Simulation summary

NbCo₂Ni [P4/mmm, #123] by DFT (r2SCAN) -> E_f -0.12 eV/atom
GaAl₂B₂As₅ [R3m, #160] by DFT (PBEsol) -> E_f -0.03 eV/atom
TiAuZnAl [F4̄3m, #216] by DFT (r2SCAN) -> E_f -0.29 eV/atom
K2CaSnS4 [P2/m] by DFT (PBEsol) -> E_f -1.23 eV/atom
Ba3B2Ti3O12 [P-62m] by r2SCAN+D3(BJ)-ATM -> E_f -3.25 eV/atom
Ti2WNi [P4/mmm] by OFR2 -> E_f -0.21 eV/atom
FrAg₄Br₅ [Immm, #71] by PET-MAD-S 1.6 (machine-learned potential) -> E_f -0.75 eV/atom
Ti₂TaBi [P4/mmm, #123] by RPA@r2SCAN -> E_f -0.15 eV/atom
Ta₃Ni [P4/mmm, #123] by hybrid DFT (HSE06) -> E_f 0.00 eV/atom
Pb₃Zn₂Se₅ [R3m, #160] by r2SCAN+rVV10 -> E_f -0.65 eV/atom
ordered PtSe₀.₇₅S₁.₂₅ [P3m1, #156] by DFT-LDA (remark: doubtful: it includes the strain energy of another functional's geometry) -> E_f -0.47 eV/atom
MoMgZn₂ [P4/mmm, #123] by PET-OMat-S (machine-learned potential) -> E_f 0.10 eV/atom
SnBi4Se7 [P-3m1] by rVV10 -> E_f -0.40 eV/atom
BaCaCuAg [Amm2, #38] by DFT (r2SCAN) -> E_f -0.12 eV/atom
In5P2As2Sb [I-4m2] by DFT (r2SCAN) -> E_f -0.33 eV/atom
Cd2Mg2ZnSe5 [R3m] by DFT-LDA -> E_f -0.81 eV/atom
ZrRuNiGa [F4̄3m, #216] by hybrid DFT (HSE06) -> E_f -0.61 eV/atom
NaTaF₆ [Fm3̄m, #225] by TM -> E_f -3.21 eV/atom
Ga3In2S2 [R-3m] by vdW-DF3-opt1 (remark: doubtful: it includes the strain energy of another functional's geometry) -> E_f -0.11 eV/atom
WAl₂Cu [P4/mmm, #123] by PET-OMat-S (machine-learned potential) -> E_f -0.03 eV/atom
Hf3MoZr2C2N4 [Amm2] by DFT-LDA (remark: doubtful: it includes the strain energy of another functional's geometry) -> E_f -1.69 eV/atom
Sc2NbB6 [P6/mmm] by OFR2 -> E_f -0.93 eV/atom
TaNbPt2Pd8 [C2/m] by rev-vdW-DF2 (remark: doubtful: it includes the strain energy of another functional's geometry) -> E_f -0.43 eV/atom
ordered W₂CSi₀.₅Ge₀.₅ [P6̄m2, #187] by TM -> E_f 0.04 eV/atom